When Se(Br) in Ba2AsSe3Br [Pnma] (under the most favorable growth conditions for the defect) is calculated with r²SCAN+rVV10 with HSE06 band edges (remark: further charges may be stable), the formation energy with Fermi level at valence band top (charge +1) is 1.61 eV, the formation energy with Fermi level at valence band top (charge 0) is 0.62 eV and the formation energy with Fermi level at valence band top (charge -1) is 1.10 eV.
We ran HSE06 hybrid DFT on the v(Ga)-Be(Ga) complex in CuAu-type In0.5Ga0.5As (alloy with ordered site occupancy) (remark: Be_Ga–v_Ga can rearrange into a lower defect; another spin is within 0.1 eV) and found that its net spin moment (charge -2) is 2 μB.
When a (211) slab of NdOs4P12 skutterudite (P-terminated, with NdOs2 beneath) is calculated with r2SCAN meta-GGA, the work function is 4.14 eV.
We ran r²SCAN with HSE06 band edges on v(Sn) in strontium stannate [Cmcm] (under the most favorable growth conditions for the defect) and found that its formation energy with Fermi level at valence band top (charge +2) is 4.00 eV, its formation energy with Fermi level at valence band top (charge +1) is 5.22 eV, its formation energy with Fermi level at valence band top (charge 0) is 6.58 eV, its formation energy with Fermi level at valence band top (charge -1) is 8.48 eV, its formation energy with Fermi level at valence band top (charge -3) is 12.54 eV and its formation energy with Fermi level at valence band top (charge -4) is 15.45 eV.